DFT results

zircon (ZrSiO4), pair made of N on the O site and P on the Si site (N_O–P_Si), charge 0, Cs symmetry by r2SCAN -> d(N–P) at the defect 1.558 Å, net μ_spin 0 μ_B